Calculated properties

Formula & Space group & Case & Method & Remark & Result \\
\hline
Mn3La4O12 & P21/c & - & DFT (r2SCAN) & - & density 6.67 g/cm^3; decomposition energy ΔEd (compound minus competing phases) -25 meV per atom; atomization energy per atom 6.15 eV per atom \\
Zn2BeSi3As6 & Fdd2 & - & DFT (r2SCAN) & - & r2SCAN electronic dielectric constant 10.54 \\
Hf2InS4 & P2/m & - & r2SCAN+rVV10 & - & E_f -1.48 eV per atom \\
Ru2Nb3O10 & P42/mnm & - & DFT (r2SCAN) & - & E_f -2.32 eV per atom \\
Ca2Na2SiTe & R-3m & - & r2SCAN+rVV10 & - & density 2.53 g/cm^3; decomposition energy ΔEd (compound minus competing phases) 61 meV per atom; atomization energy per atom 3.13 eV per atom \\
Ni3CuTe8 & P-3m1 & - & r2SCAN+rVV10 & - & magnetic moment 0.00 μB/atom \\
GaTiCo2 & Fm-3m & (110) face & DFT (r2SCAN) & - & vacuum work function 4.47 eV \\
Hf2Ta4Rh5Ir2Sb7 & P1 & (21-3) surface & DFT (r2SCAN) & may be polar & specific surface energy 1.79 J m-2 \\
Mo3Rb7O13 & P-1 & - & r2SCAN+U & - & E_f -2.07 eV per atom \\
ZrHS & P4/nmm & - & DFT (r2SCAN) & - & magnetic moment 0.00 μB/atom \\
AlMnNi2 & Fm-3m & (110) face & RPBE & - & RPBE ΔE_ads(*H) -0.59 eV; RPBE ΔE_ads(*N) -0.49 eV; RPBE adsorption energy of H relative to that of N -0.11 eV \\
In3TlP4 & P-43m & - & r2SCAN+rVV10 & - & volume 25.9 Å³/atom \\
InZnPdRh & F-43m & (111) face & r2SCAN+rVV10 & - & specific surface energy 1.72 J m-2 \\
InPd5Hf3 & P4/nmm & - & DFT (r2SCAN) & - & density 12.41 g/cm^3; decomposition energy ΔEd (compound minus competing phases) 51 meV per atom; atomization energy per atom 5.39 eV per atom; Fermi-level density of states 0.64 per eV per atom \\
Zr2HfS & P42/n & (110) face & DFT (r2SCAN) & - & vacuum work function 3.25 eV \\
HfBaN2 & P4/nmm & (001) face & DFT (r2SCAN) & on (001), C next to Ba, H to N & adsorption energy ΔE_ads of CH4 dissociated into neighboring fragments, calculated with r2SCAN 0.03 eV \\
FePt2Cu & P4/mmm & neutral Fe vacancy, Fe-rich & DFT (r2SCAN) & - & E_f 1.29 eV \\
CuNi2O4 & Fd-3m & (100) surface & DFT (r2SCAN) & - & specific surface energy 0.99 J m-2 \\
Ta4Cu2O11 & C2/c & - & hybrid DFT (HSE06) & - & volume 12.3 Å³/atom \\
Pt4Re3 & P63/m & (10-10) face & DFT (r2SCAN) & - & specific surface energy 2.55 J m-2 \\
Rb2V3O8 & P4bm & - & r2SCAN+U & - & E_f -2.46 eV per atom \\
beta-YF3-type SmF3 & - & (201) face & DFT (r2SCAN) & - & specific surface energy 0.85 J m-2 \\
GdSI & Pmmn & - & r2SCAN+rVV10, quasi-harmonic to first order & - & mean linear thermal expansion coefficient at 300 K from r2SCAN 22.1 ppm/K; r2SCAN Grüneisen parameter γ at 300 K 0.83; thermal pressure coefficient αK_T at 300 K calculated with r²SCAN 0.93 MPa/K; αa (300 K, r2SCAN) 11.2 ppm/K; linear thermal expansion coefficient along the b axis at 300 K (r2SCAN) 0.2 ppm/K; thermal expansion coefficient along the c axis at 300 K calculated with r2SCAN 55.1 ppm/K \\
AlYO3 & Pbcm & (010) face, against: GaAs & band alignment (HSE06, as a correction to r2SCAN) & about 0.7 eV less on a face of like energy & hole barrier height Φh from GaAs (HSE06) 2.58 eV; lower of the electron and hole barriers from GaAs (HSE06, most stable facet) 2.58 eV \\